Calculated properties

With WC, we obtain for monoclinic Ga3InAs3Sb(010) surface [Cm] (d_slab = 10.4 Å) (remark: doubtful: it includes the strain energy of another functional's geometry) a γ_surf of 0.55 J/m^2. With LDA, we obtain for trigonal ZnMgO2(11-20) surface [P3m1] (d_slab = 4.9 Å) (remark: doubtful: it includes the strain energy of another functional's geometry) a γ_surf of 1.41 J/m^2. Calculations on rhombohedral Al2In3P2As3(11-20) surface [R3m] (d_slab = 6.2 Å) with SevenNet-l3i5+D3(BJ) (machine-learned potential) yield a γ_surf of 0.82 J/m^2. With MACE-MPA-0 (machine-learned potential), we obtain for trigonal Al3NbTi2(10-10) surface [P-3m1] (d_slab = 15.6 Å) a γ_surf of 1.68 J/m^2.